DFT results

InGaZnO$_4$ quenched into the amorphous state at 3 K ps⁻¹, Ga atom (bonded to 4 O; 2.79 Å from the defect) at interstitial H (charge -1; as a hydroxyl; nearest metals Ga at 2.4 Å, Ga at 2.5 Å, Zn at 2.5 Å, Ga at 2.8 Å and In at 2.8 Å) by DFT-r2SCAN (remark: such values missed their lab check; a learned potential made the glass; the structure isn't a minimum in HSE06; metals trap two of the electrons, and in HSE06 such forms are almost never as stable as charge +1; includes a lasting rearrangement of the glass) → NQCC C_Q for Ga-71 -18.7 MHz, quadrupolar asymmetry parameter η$_Q$ 0.74